The N_O–La_Zr center in monoclinic zirconium dioxide in P2₁/c (charge +3, spin 1/2, on the O site with 3 Zr at a mean 2.09 Å, about C1 symmetry, nucleus: Zr with 7 O at 2.04 to 2.44 Å, 3.41 Å from the atom with the most spin) was studied in DD-PBE0 on HSE06 geometries (remark: the isotropic part lacks core polarization), where its ⁹¹Zr dipolar hyperfine term T (A∥ = a_iso + 2T) equals -1.64 MHz.

Al on Hf's site next to N on O's site in HfZrO4 in Pc (polar orthorhombic phase, Hf and Zr in alternate (001) planes, charge -1, spin 1/2, on the O site with 2 Hf and 1 Zr at a mean 2.11 Å, about C1 symmetry, nucleus: Zr with 6 O at 2.01 to 2.34 Å and 1 N at 2.25 Å, 2.25 Å from the atom with the most spin) was studied in r2SCAN on HSE06 geometries (remark: this charge is never the stable one; the isotropic part lacks core polarization; in a test radical the isotropic part was over 25% off the all-electron value), where its ⁹¹Zr dipolar hyperfine term T (A∥ = a_iso + 2T) equals -1.02 MHz.